With LDA on r2SCAN+rVV10 geometries, we obtain for an isolated slab with 12 metal-atom layers built from bulk ferroelectric Pca21 ZrO$_2$ in the (011) orientation (P ∥ c, OH⁻(ads) on the P+ face and H⁺(ads) on the P− face, 1 of each per 38 Å² cell) (remark: not checked against measurements; rough, as the bare film leaves this phase) a ΔE per surface charge pair added by H$_2$O uptake, vs. the bare slab (negative if favorable) of -1.550 eV. With HSE06 on r2SCAN+rVV10 geometries, we obtain for a free-standing (110) film of 6 cation layers cut from tetragonal (P42/nmc) HfO2 (indexed on a 3.6 × 3.6 × 5.2 Å cell, with 3 H2O taken up on each face per 26 Å² cell) (remark: the same calculation in r2SCAN+rVV10 missed its lab check; the bare film was held to its symmetry) a reaction energy per H$_2$O taken up by the bare film (negative if exothermic) of -1.225 eV. Calculations on a free-standing wurtzite (P6_3mc) AlN(0001) slab with 2 cation layers ((2×2) surface cell of 33 Å², F⁻ added to the positive face and H⁺ to the negative face, 3 of each) with PBEsol on r2SCAN+rVV10 geometries (remark: not checked against measurements; rough, as the bare film leaves this phase) yield a ΔE per surface charge pair added by HF uptake, vs. the bare slab (negative if favorable) of -2.062 eV. With r2SCAN+rVV10, we obtain for an isolated slab with 2 metal-atom layers built from bulk ferroelectric Pca21 Hf$_{0.5}$Zr$_{0.5}$O$_2$ in the (001) orientation (polar axis: c, ordering: alternate Hf/Zr planes, positive face: F⁻ added, negative face: O → F, count on each face: 1 per 26 Å² cell) (remark: not checked against measurements; it may have no barrier to the lower form; rough, as the bare film leaves this phase; only metastable) an energy change relative to the clean slab per surface charge pair added, with HF uptake and H$_2$O release (negative if favourable) of -1.642 eV. Calculations on a free-standing wurtzite (P6_3mc) GaN(0001) slab with 2 cation layers (2×2 cell, with 1 × (N³⁻ added on the positive face and N³⁻ taken off on the negative face) per 35 Å² cell, faces named by its polarization as cut) with r2SCAN on r2SCAN+rVV10 geometries (remark: not checked against measurements; the film left that phase as it relaxed, and what it became depends on the search; the phase may yet survive in DFT; rough, as the bare film leaves this phase) yield a ΔE per added surface charge pair vs. the bare slab (ΔE < 0 is favorable) of 4.325 eV. Calculations on a free-standing (0001) film of 3 cation layers cut from wurtzite (P63mc) ZnO (2×2 cell, with 2 × (OH⁻ added on the positive face and H⁺ added on the negative face) per 36 Å² cell) with HSE06 on r2SCAN+rVV10 geometries (remark: not checked against measurements; rough, as the bare film leaves this phase) yield a ΔE per surface charge pair added by H$_2$O uptake, vs. the bare slab (negative if favorable) of -1.060 eV.